1. hcp rhenium (P63/mmc), -2.4% biaxial strain in the (0001) plane: GGA-PBE density of states within about 0.2 eV of the Fermi level 0.752 states/eV per atom, energy relative to the unstrained cell 44.53 meV/atom, mean in-plane stress, positive in tension -21.11 GPa
2. D022 titanium trialuminide: r²SCAN density of states within about 0.2 eV of the Fermi level 0.403 states/eV per atom, mean Fermi velocity 5.009 10⁵ m/s, Drude plasma energy (mean over directions) 4.431 eV, Drude plasma energy (in the basal plane) 4.567 eV, Drude plasma energy (along c) 4.147 eV, resistivity times mean free path, ρλ (mean over directions) 14.27 10⁻¹⁶ Ω m²
3. beta′-MgAg: GGA-PBEsol density of states within about 0.2 eV of the Fermi level 0.280 states/eV per atom, mean Fermi velocity 12.71 10⁵ m/s, Drude plasma energy (mean over directions) 8.519 eV, resistivity times mean free path, ρλ (mean over directions) 9.082 10⁻¹⁶ Ω m²
4. VSe (vanadium monoselenide) (P63/mmc), on the lattice of VP: r²SCAN density of states within about 0.2 eV of the Fermi level 0.663 states/eV per atom, mean Fermi velocity 3.915 10⁵ m/s
5. L12 LuPt3 (Pm-3m): GGA-PBEsol density of states within about 0.2 eV of the Fermi level 0.721 states/eV per atom, Drude plasma energy (mean over directions) 4.948 eV, resistivity times mean free path, ρλ (mean over directions) 10.14 10⁻¹⁶ Ω m²
6. tetragonal hafnium dihydride, +1.6% biaxial strain in the (001) plane, other dimensions held: GGA-PBE density of states within about 0.2 eV of the Fermi level 0.162 states/eV per atom, mean Fermi velocity 5.174 10⁵ m/s
7. Cu2 Hf1 Ta1 (P-6m2), on the lattice of TiTaCu2: LDA (VWN) density of states within about 0.2 eV of the Fermi level 0.703 states/eV per atom, mean Fermi velocity 3.332 10⁵ m/s
8. rocksalt lanthanum monosulfide, -1.6% biaxial strain in the (001) plane: r²SCAN density of states within about 0.2 eV of the Fermi level 0.539 states/eV per atom, mean Fermi velocity 7.319 10⁵ m/s, Drude plasma energy (mean over directions) 5.941 eV, Drude plasma energy (in the basal plane) 6.006 eV, Drude plasma energy (along c) 5.811 eV, resistivity times mean free path, ρλ (mean over directions) 11.18 10⁻¹⁶ Ω m²
9. Ag1 P1 Zn1 (F-43m): LDA density of states within about 0.2 eV of the Fermi level 0.099 states/eV per atom
10. Au1 Y1 (Pm-3m), on the lattice of YRh: GGA-PBEsol density of states within about 0.2 eV of the Fermi level 0.632 states/eV per atom, mean Fermi velocity 6.420 10⁵ m/s, Drude plasma energy (mean over directions) 6.222 eV, resistivity times mean free path, ρλ (mean over directions) 9.059 10⁻¹⁶ Ω m²
11. HfMoC (P3m1): GGA-PBE density of states within about 0.2 eV of the Fermi level 0.660 states/eV per atom, mean Fermi velocity 2.181 10⁵ m/s
12. N1 Ti2 Y1 (P63/mmc): GGA-PBEsol density of states within about 0.2 eV of the Fermi level 1.074 states/eV per atom